formula	space group	case	functional	remark	result	experiment
CsRbSnCl6	F-43m	-	HSE06@PBE	-	calculated band gap 3.88 eV	-
NbP	I41md	(110) face, 3.5 Å film	PET-OMat-S (machine-learned potential)	-	surface energy 2.04 J/m²	-
TaN	P-62m	(10-10) surface, 6.0 Å film	DFT (PBEsol)	-	surface energy 3.70 J/m²	-
rutile SnO2	-	(110) face, 6.8 Å film	RPBE	-	electron affinity 6.30 eV	SnO2 (P42/mnm): electron affinity 4.8 eV
t-ZrO2	-	(101) face, 8.8 Å film	r2SCAN+D3(BJ)	-	surface energy 1.47 J/m²	ZrO2 (tetragonal, P42/nmc): mean surface energy 0.9 J/m² (powder, nanostructure, surface enthalpy, nanocrystalline, area from XRD crystallite size, oxide melt solution calorimetry)
SrNiO2	Cmcm	(001) face, 7.4 Å film	r2SCAN meta-GGA	-	magnetic moment 0.25 μB per atom	-
InNa3O2	Pmmm	neutral In vacancy, 24-atom cell, from the pure elements	DFT (PBE)	-	formation energy 0.49 eV	-
Si5GeP6	-	2D sheet	DFT (PBEsol)	doubtful: the result may have an error that comes from the set-up or the analysis	ionization energy 5.78 eV	-